r2SCAN+U gives Mn2HfF8 (C2/m, monoclinic) a single-crystal elastic constant C11 of 128 GPa, a single-crystal elastic constant C12 of 23.7 GPa, a single-crystal elastic constant C13 of 44.4 GPa, a single-crystal elastic constant C22 of 161 GPa, a single-crystal elastic constant C23 of 45.7 GPa and a single-crystal elastic constant C33 of 88.3 GPa. r2SCAN predicts that double perovskite Sr2InTaO6 has a single-crystal elastic constant C44 of 88.4 GPa, a single-crystal elastic constant C55 of 82.6 GPa, a single-crystal elastic constant C66 of 78.5 GPa, a single-crystal elastic constant C15 of -1.1 GPa, a single-crystal elastic constant C25 of 2.8 GPa and a single-crystal elastic constant C35 of -3.4 GPa. r2SCAN gives Y2PtAgAl4 (Amm2, orthorhombic) a single-crystal elastic constant C44 of 57.1 GPa, a single-crystal elastic constant C55 of 65.6 GPa and a single-crystal elastic constant C66 of 97.1 GPa. r2SCAN+rVV10 gives In2SiF6 (Fmmm, orthorhombic) a single-crystal elastic constant C11 of 57.3 GPa, a single-crystal elastic constant C12 of 2.3 GPa, a single-crystal elastic constant C13 of 6.9 GPa, a single-crystal elastic constant C22 of 71.4 GPa, a single-crystal elastic constant C23 of 9.8 GPa and a single-crystal elastic constant C33 of 24.3 GPa. r2SCAN+rVV10 predicts that C5H3NOS (P2_1/c, monoclinic) has a single-crystal elastic constant C46 of -0.1 GPa. r2SCAN gives RhPSe (Pmn2_1, orthorhombic) a single-crystal elastic constant C11 of 245 GPa, a single-crystal elastic constant C12 of 135 GPa, a single-crystal elastic constant C13 of 67.9 GPa, a single-crystal elastic constant C22 of 237 GPa, a single-crystal elastic constant C23 of 76.5 GPa and a single-crystal elastic constant C33 of 349 GPa. r2SCAN predicts that BaMg2AgAu4 (R-3m, rhombohedral) has a single-crystal elastic constant C11 of 94.8 GPa, a single-crystal elastic constant C12 of 54.8 GPa, a single-crystal elastic constant C13 of 38.3 GPa, a single-crystal elastic constant C33 of 91.5 GPa, a single-crystal elastic constant C44 of 19.9 GPa and a single-crystal elastic constant C14 of -12.9 GPa. r2SCAN predicts that Mg2PtO4 (Imma, orthorhombic) has a single-crystal elastic constant C11 of 237 GPa, a single-crystal elastic constant C12 of 86.1 GPa, a single-crystal elastic constant C13 of 117 GPa, a single-crystal elastic constant C22 of 321 GPa, a single-crystal elastic constant C23 of 130 GPa and a single-crystal elastic constant C33 of 196 GPa. r2SCAN+rVV10 predicts that C4H4CdN4O6 (P2_1/c, monoclinic) has a single-crystal elastic constant C46 of -2.2 GPa. r2SCAN gives CaZrTi2O7 (C2, monoclinic) a single-crystal elastic constant C11 of 167 GPa, a single-crystal elastic constant C12 of 110 GPa, a single-crystal elastic constant C13 of 108 GPa, a single-crystal elastic constant C22 of 150 GPa, a single-crystal elastic constant C23 of 97.9 GPa and a single-crystal elastic constant C33 of 191 GPa. r2SCAN gives Ni5AuAl6 (Cmmm, orthorhombic) a single-crystal elastic constant C44 of 112 GPa, a single-crystal elastic constant C55 of 117 GPa and a single-crystal elastic constant C66 of 31.6 GPa. r2SCAN predicts that Ca2Cu2HfS5 (C2/m) has a single-crystal elastic constant C46 of 7.8 GPa.